| crystal | case | theory | remark | net growth per cycle of molybdenum at a deposition temperature of 100 °C [atoms/nm²] |
|---|---|---|---|---|
| thermal ALD cycle MoI₄ / purge / HCOOH / purge for Mo on Mo(110) | doses: 10 Pa for 2 s then 100 Pa for 10 s, with 5 s purges | a mean-field microkinetic model on rev-vdW-DF2 (worse than guessing on published processes) | this model missed its lab check; saturation is unsure, as dense layers rebuild the surface; no growth of Mo, with solid MoI2 favoured; that may be false, as this functional puts deposition too far uphill | 0.00 |